Calculated properties

| compound | symmetry | system | theory | surface energy [J/m²] |
|---|---|---|---|---|
| chalcopyrite ZnGeSb2 | I-42d | (114) surface | r2SCAN | 0.59 |
| tetragonal TaOsC(0 0 1) | P4/nmm | - | r2SCAN | 1.90 |